Computed values

Formula & Symmetry & Method & E_form [eV per atom] \\
\hline
tetragonal TiPtAu & I4mm, No. 107 & DFT (r2SCAN) & -0.77 \\